Computed values

Compound	Symmetry	Method	Result
SrCa<sub>10</sub>Mg<sub>2</sub>	Fmmm, no. 69	r2SCAN	field gradient Vzz (Sr) 1.95 ×10²¹ V/m²; field gradient's asymmetry (Sr) 0.89; quadrupole coupling size (Sr) 14.4 MHz; highest NQR line (Sr) 2.24 MHz; field gradient Vzz (Mg) 0.73 ×10²¹ V/m²; field gradient's asymmetry (Mg) 0.20
Ti2GeC MAX phase	P63/mmc	r2SCAN	field gradient Vzz (Ti) 1.17 ×10²¹ V/m²; field gradient's asymmetry (Ti) 0.00; quadrupole coupling size (Ti) 6.97 MHz; highest NQR line (Ti) 1.49 MHz; field gradient Vzz (Ge) -21.5 ×10²¹ V/m²; field gradient's asymmetry (Ge) 0.00
YAgTeS	P21	r2SCAN+rVV10	field gradient Vzz (Ag) 5.46 ×10²¹ V/m²; field gradient's asymmetry (Ag) 0.40; field gradient Vzz (Y) 2.20 ×10²¹ V/m²; field gradient's asymmetry (Y) 0.62; field gradient Vzz (Te) 12.2 ×10²¹ V/m²; field gradient's asymmetry (Te) 0.66
ScRh3B	Pm-3m	r2SCAN	field gradient Vzz (Sc) 0.00 ×10²¹ V/m²; field gradient Vzz (Rh) -3.75 ×10²¹ V/m²; field gradient's asymmetry (Rh) 0.00; field gradient Vzz (B) 0.00 ×10²¹ V/m²
Mg<sub>5</sub>Au<sub>4</sub>Zn<sub>4</sub>	I4/m, no. 87	r2SCAN	field gradient Vzz (Zn) 3.97 ×10²¹ V/m²; field gradient's asymmetry (Zn) 0.50; quadrupole coupling size (Zn) 11.7 MHz; highest NQR line (Zn) 3.36 MHz
YPd<sub>2</sub>Ga<sub>2</sub>	I4/mmm, no. 139	r2SCAN	field gradient Vzz (Ga) 0.41 ×10²¹ V/m²; field gradient's asymmetry (Ga) 0.00; quadrupole coupling size (Ga) 1.68 MHz; highest NQR line (Ga) 0.841 MHz
LaY<sub>3</sub>Ni<sub>2</sub>	C2/m, no. 12	r2SCAN	field gradient Vzz (La) 8.22 ×10²¹ V/m²; field gradient's asymmetry (La) 0.99; quadrupole coupling size (La) 41.0 MHz; highest NQR line (La) 7.85 MHz
CaMgZn<sub>2</sub>Ga<sub>2</sub>	P-3m1, no. 164	r2SCAN	field gradient Vzz (Ca) -0.06 ×10²¹ V/m²; field gradient's asymmetry (Ca) 0.00; quadrupole coupling size (Ca) 0.062 MHz; highest NQR line (Ca) 0.013 MHz; field gradient Vzz (Mg) 0.14 ×10²¹ V/m²; field gradient's asymmetry (Mg) 0.00
Mg<sub>2</sub>CuZn<sub>2</sub>	Pmmn, no. 59	r2SCAN	field gradient Vzz (Cu) 1.88 ×10²¹ V/m²; field gradient's asymmetry (Cu) 0.61; quadrupole coupling size (Cu) 9.98 MHz; highest NQR line (Cu) 5.29 MHz
CuGaSeS	I212121	r2SCAN	field gradient Vzz (Cu) -1.61 ×10²¹ V/m²; field gradient's asymmetry (Cu) 0.09; quadrupole coupling size (Cu) 8.57 MHz; highest NQR line (Cu) 4.29 MHz; field gradient Vzz (Ga) 0.54 ×10²¹ V/m²; field gradient's asymmetry (Ga) 0.23
Rb4Sc3UTe8	R-3m	r2SCAN+rVV10	field gradient Vzz (Sc) -0.47 ×10²¹ V/m²; field gradient's asymmetry (Sc) 0.20; quadrupole coupling size (Sc) 2.50 MHz; highest NQR line (Sc) 0.533 MHz
Sr2TeSe	R-3m	r2SCAN+rVV10	field gradient Vzz (Sr) 0.131 ×10²¹ V/m²; field gradient's asymmetry (Sr) 0.00; quadrupole coupling size (Sr) 0.968 MHz; highest NQR line (Sr) 0.161 MHz; field gradient Vzz (Te) 3.90 ×10²¹ V/m²; field gradient's asymmetry (Te) 0.00
BaAu2F12	P1	r2SCAN+rVV10	field gradient Vzz (Ba) 2.17 ×10²¹ V/m²; field gradient's asymmetry (Ba) 0.60; quadrupole coupling size (Ba) 12.4 MHz; highest NQR line (Ba) 6.55 MHz
Y<sub>3</sub>MgZn<sub>8</sub>	R3m, no. 160	r2SCAN	field gradient Vzz (Mg) -0.16 ×10²¹ V/m²; field gradient's asymmetry (Mg) 0.00; quadrupole coupling size (Mg) 0.759 MHz; highest NQR line (Mg) 0.228 MHz
Nb<sub>2</sub>PtSe<sub>4</sub>S<sub>2</sub>	C2/m, no. 12	r2SCAN+rVV10	field gradient Vzz (Nb) 4.55 ×10²¹ V/m²; field gradient's asymmetry (Nb) 0.64; quadrupole coupling size (Nb) 35.2 MHz; highest NQR line (Nb) 5.67 MHz; field gradient Vzz (S) 6.66 ×10²¹ V/m²; field gradient's asymmetry (S) 0.06
Sr<sub>3</sub>LaZn<sub>4</sub>	P4/mmm, no. 123	r2SCAN	field gradient Vzz (La) 4.41 ×10²¹ V/m²; field gradient's asymmetry (La) 0.00; quadrupole coupling size (La) 22.0 MHz; highest NQR line (La) 4.71 MHz
CrRh<sub>5</sub>Ga<sub>4</sub>	Pmmm, no. 47	r2SCAN	field gradient Vzz (Cr) 0.79 ×10²¹ V/m²; field gradient's asymmetry (Cr) 0.70; quadrupole coupling size (Cr) 2.88 MHz; highest NQR line (Cr) 1.55 MHz
Y<sub>4</sub>SnPSe<sub>2</sub>	P2/m, no. 10	r2SCAN+rVV10	field gradient Vzz (Sn) 1.17 ×10²¹ V/m²; field gradient's asymmetry (Sn) 0.77; field gradient Vzz (P) 0.92 ×10²¹ V/m²; field gradient's asymmetry (P) 0.62
VFe<sub>14</sub>Si	Cmmm, no. 65	r2SCAN	field gradient Vzz (V) 3.46 ×10²¹ V/m²; field gradient's asymmetry (V) 0.52; quadrupole coupling size (V) 4.34 MHz; highest NQR line (V) 0.905 MHz; field gradient Vzz (Si) -0.41 ×10²¹ V/m²; field gradient's asymmetry (Si) 0.99
Sr<sub>2</sub>Cu<sub>3</sub>AuGa<sub>4</sub>	P-4m2, no. 115	r2SCAN	field gradient Vzz (Sr) 0.83 ×10²¹ V/m²; field gradient's asymmetry (Sr) 0.04; quadrupole coupling size (Sr) 6.08 MHz; highest NQR line (Sr) 1.01 MHz
ZnIrCl<sub>6</sub>	C2, no. 5	r2SCAN+rVV10	field gradient Vzz (Zn) 0.84 ×10²¹ V/m²; field gradient's asymmetry (Zn) 0.44; quadrupole coupling size (Zn) 2.47 MHz; highest NQR line (Zn) 0.716 MHz
Y<sub>6</sub>SnSb<sub>2</sub>Te<sub>3</sub>	C2/m, no. 12	r2SCAN+rVV10	field gradient Vzz (Sn) 1.04 ×10²¹ V/m²; field gradient's asymmetry (Sn) 0.48; field gradient Vzz (Sb) 1.64 ×10²¹ V/m²; field gradient's asymmetry (Sb) 0.30; quadrupole coupling size (Sb) 21.6 MHz; highest NQR line (Sb) 6.37 MHz
La<sub>2</sub>AgZn<sub>4</sub>Ga<sub>3</sub>	P-4m2, no. 115	r2SCAN	field gradient Vzz (La) 6.27 ×10²¹ V/m²; field gradient's asymmetry (La) 0.54; quadrupole coupling size (La) 31.2 MHz; highest NQR line (La) 6.49 MHz; field gradient Vzz (Ag) -1.46 ×10²¹ V/m²; field gradient's asymmetry (Ag) 0.00
Fe6CoRu	R-3m	r2SCAN	field gradient Vzz (Co) 0.04 ×10²¹ V/m²; field gradient Vzz (Ru) -0.28 ×10²¹ V/m²; field gradient's asymmetry (Ru) 0.00; quadrupole coupling size (Ru) 3.10 MHz; highest NQR line (Ru) 0.930 MHz